Calculated properties

the reaction Ru(C2H5)Cp(CO)2* → Ru(C2H5)Cp(CO)* + CO* on Ru(0001) precovered with 10.1 O per nm² (in-plane cell area 1.59 nm²) was studied in rev-vdW-DF2, where its Ru-C distance in the transition state (breaking bond) equals 2.61 Å, its magnitude of the transition state's imaginary frequency (rigid slab) equals 125 cm-1, its net Bader charge on the adsorbate in the transition state equals -0.16 e and its zero-point correction to the forward barrier equals -0.02 eV.